Simulation summary

At the r²SCAN shifted to the HSE06 gap + SOC level, bismuth arsenate in Cmcm, orthorhombic shows an onset of direct absorption at 1 per μm of 4.35 eV, a calculated onset above band gap of 0.10 eV, an onset of direct absorption at 10 per μm of 4.39 eV, a direct absorption at 589 nm of 0.00 per μm and an efficiency of an ideal solar cell 0.5 μm thick by direct absorption of 0.0 %.
At the r²SCAN+rVV10 shifted to the HSE06 gap level, Tl(HF)$_2$(AsF$_6$)F$_2$ in P2$_1$/c, monoclinic shows an onset of direct absorption at 1 per μm of 4.52 eV, a calculated onset above band gap of 0.57 eV, an onset of direct absorption at 10 per μm of 5.82 eV, a direct absorption at 589 nm of 0.00 per μm and an efficiency of an ideal solar cell 0.5 μm thick by direct absorption of 0.0 %.
According to r²SCAN shifted to the HSE06 gap, BaSiO3 in P21/c has an onset of direct absorption at 1 per μm of 6.97 eV, a calculated onset above band gap of 0.48 eV, an onset of direct absorption at 10 per μm of 7.55 eV, a direct absorption at 589 nm of 0.00 per μm and an efficiency of an ideal solar cell 0.5 μm thick by direct absorption of 0.0 %.
At the r²SCAN shifted to the HSE06 gap level, tellurium trioxide in Pnma, orthorhombic shows an onset of direct absorption at 1 per μm of 3.41 eV, a calculated onset above band gap of 0.54 eV, an onset of direct absorption at 10 per μm of 3.80 eV, a direct absorption at 589 nm of 0.00 per μm and an efficiency of an ideal solar cell 0.5 μm thick by direct absorption of 1.9 %.
According to r²SCAN shifted to the HSE06 gap, K2CdZn2S4 in C2/m has an onset of direct absorption at 1 per μm of 3.57 eV, a calculated onset above band gap of 0.65 eV, an onset of direct absorption at 10 per μm of 4.26 eV, a direct absorption at 589 nm of 0.00 per μm and an efficiency of an ideal solar cell 0.5 μm thick by direct absorption of 0.9 %.
At the r²SCAN+rVV10 shifted to the HSE06 gap level, C$_{24}$H$_{30}$N$_6$O$_6$S$_2$ in P$\bar{1}$, triclinic shows an onset of direct absorption at 1 per μm of 2.85 eV, a calculated onset above band gap of 0.00 eV, an onset of direct absorption at 10 per μm of 2.93 eV, a direct absorption at 589 nm of 0.00 per μm and an efficiency of an ideal solar cell 0.5 μm thick by direct absorption of 3.6 %.
At the r²SCAN+U shifted to the HSE06 gap level, NaNiZr2F11 in C2/m shows an onset of direct absorption at 1 per μm of 6.99 eV, a calculated onset above band gap of 0.43 eV, an onset of direct absorption at 10 per μm of 8.15 eV, a direct absorption at 589 nm of 0.00 per μm and an efficiency of an ideal solar cell 0.5 μm thick by direct absorption of 0.0 %.
According to r²SCAN shifted to the HSE06 gap, strontium disulfate in P$\bar{1}$, triclinic has an onset of direct absorption at 1 per μm of 8.49 eV, a calculated onset above band gap of 1.06 eV, an onset of direct absorption at 10 per μm of 9.10 eV, a direct absorption at 589 nm of 0.00 per μm and an efficiency of an ideal solar cell 0.5 μm thick by direct absorption of 0.0 %.
At the r²SCAN shifted to the HSE06 gap level, Rb$_2$NpO$_2$F$_4$ in C2/m, monoclinic shows an onset of direct absorption at 1 per μm of 6.42 eV, a calculated onset above band gap of 2.21 eV, an onset of direct absorption at 10 per μm of 6.61 eV, a direct absorption at 589 nm of 0.00 per μm and an efficiency of an ideal solar cell 0.5 μm thick by direct absorption of 0.0 %.
At the r²SCAN+rVV10 shifted to the HSE06 gap level, aminophenazone in Cc, monoclinic shows an onset of direct absorption at 1 per μm of 5.99 eV, a calculated onset above band gap of 0.22 eV, an onset of direct absorption at 10 per μm of 6.10 eV, a direct absorption at 589 nm of 0.00 per μm and an efficiency of an ideal solar cell 0.5 μm thick by direct absorption of 0.0 %.
At the r²SCAN+rVV10 shifted to the HSE06 gap level, C$_{12}$H$_{11}$Cl$_2$HgNOS in P$\bar{1}$, triclinic shows an onset of direct absorption at 1 per μm of 3.78 eV, a calculated onset above band gap of 0.15 eV, an onset of direct absorption at 10 per μm of 3.94 eV, a direct absorption at 589 nm of 0.00 per μm and an efficiency of an ideal solar cell 0.5 μm thick by direct absorption of 0.4 %.
According to r²SCAN shifted to the HSE06 gap, Pb$_2$(CO$_3$)F$_2$ in Pbcn, orthorhombic has an onset of direct absorption at 1 per μm of 5.18 eV, a calculated onset above band gap of 0.27 eV, an onset of direct absorption at 10 per μm of 5.64 eV, a direct absorption at 589 nm of 0.00 per μm and an efficiency of an ideal solar cell 0.5 μm thick by direct absorption of 0.0 %.
At the r²SCAN shifted to the HSE06 gap level, EuThF6 in Cmme shows an onset of direct absorption at 1 per μm of 3.48 eV, a calculated onset above band gap of 0.07 eV, an onset of direct absorption at 10 per μm of 3.62 eV, a direct absorption at 589 nm of 0.00 per μm and an efficiency of an ideal solar cell 0.5 μm thick by direct absorption of 1.3 %.
According to r²SCAN shifted to the HSE06 gap, RbNaTiO$_3$ in C2/c, monoclinic has an onset of direct absorption at 1 per μm of 5.39 eV, a calculated onset above band gap of 0.07 eV, an onset of direct absorption at 10 per μm of 5.55 eV, a direct absorption at 589 nm of 0.00 per μm and an efficiency of an ideal solar cell 0.5 μm thick by direct absorption of 0.0 %.
According to r²SCAN shifted to the HSE06 gap, Sc$_2$SiO$_4$(CO$_3$) in P$\bar{1}$, triclinic has an onset of direct absorption at 1 per μm of 5.99 eV, a calculated onset above band gap of 0.16 eV, an onset of direct absorption at 10 per μm of 6.68 eV, a direct absorption at 589 nm of 0.00 per μm and an efficiency of an ideal solar cell 0.5 μm thick by direct absorption of 0.0 %.
At the r²SCAN shifted to the HSE06 gap level, beta-copper(I) thiocyanate in P6$_3$mc, hexagonal shows an onset of direct absorption at 1 per μm of 3.79 eV, a calculated onset above band gap of 0.60 eV, an onset of direct absorption at 10 per μm of 4.24 eV, a direct absorption at 589 nm of 0.00 per μm and an efficiency of an ideal solar cell 0.5 μm thick by direct absorption of 0.2 %.